RuAs<sub>4</sub> (space group P-1) | GGA-PBEsol | conduction-band effective mass: 0.39 m0
Sc<sub>2</sub>AlN<sub>3</sub> (space group Imm2) | LAK (remark: doubtful) | conduction-band effective mass: 1.02 m0
HfZr<sub>2</sub>O<sub>6</sub> (space group P-3m1) | GGA-PBE | conduction-band effective mass: 0.94 m0
SrSbSe<sub>3</sub> (space group R-3) | PBE+D3 | conduction-band effective mass: 0.77 m0
HfSSe (space group P3m1), +3% biaxial strain in the (0001) plane | r2SCAN+D3(BJ) (remark: doubtful) | conduction-band effective mass: 0.64 m0
LiBiO3 (space group R3c) | DFT-LDA | conduction-band effective mass: 0.50 m0
InAu<sub>7</sub>O<sub>4</sub> (space group C2/m), +1% biaxial strain in the (100) plane | GGA-PBE | conduction-band effective mass: 0.72 m0
Zr<sub>3</sub>Si<sub>3</sub>N<sub>8</sub> (space group R3), -2.4% biaxial strain in the (0001) plane | GGA-PBEsol | conduction-band effective mass: 1.19 m0
ZrTi<sub>3</sub>O<sub>8</sub> (space group Cm), +1.5% biaxial strain in the (010) plane | GGA-PBEsol | conduction-band effective mass: 0.73 m0
TiSiO<sub>4</sub> (space group Cmmm) | PBEsol+U | conduction-band effective mass: 0.89 m0
Ga<sub>3</sub>AlO<sub>6</sub> (space group Cm), +1% biaxial strain in the (100) plane, other dimensions held | GLLB-SC | conduction-band effective mass: 0.32 m0
WMo<sub>3</sub>S<sub>8</sub>, 2D sheet, +4.5% uniaxial strain along a shortest lattice vector, other dimensions held | GGA-PBEsol | conduction-band effective mass: 0.38 m0
In<sub>4</sub>SiO<sub>8</sub> (space group C2/m), at 1.5 GPa | GGA-PBEsol | conduction-band effective mass: 0.22 m0
WMoS<sub>3</sub>Se (space group P3m1), +1% biaxial strain in the (0001) plane | rev-vdW-DF2 | conduction-band effective mass: 0.64 m0
RbKH<sub>4</sub>N<sub>2</sub> (space group Pm), +1.5% uniaxial strain along [100] | DFT-LDA | conduction-band effective mass: 0.39 m0
ScInN<sub>2</sub> (space group Cm), -1.2% uniaxial strain along [100] | GGA-PBE (remark: doubtful) | conduction-band effective mass: 0.36 m0